First-principles data

SrNb [P-3m1] / r2SCAN / maximum on-site magnetic moment: 0.31 μB / magnetization: 0.00 T / magnitude of the spin polarisation P at the Fermi energy: 4 % / energetic preference for ferromagnetism over the lowest-lying alternative ordering: 38 meV per magnetic atom
ZnInSbTe [P3m1], (0001) surface / r2SCAN / surface energy γ: 0.16 J/m^2
CsLiCl2 [P4/nmm] / r2SCAN0 / theoretical E_gap: 7.60 eV
orthorhombic Al₂ScLuO₆ [Pmc2₁, No. 26] / r2SCAN / magnetization M: 0.00 μB per atom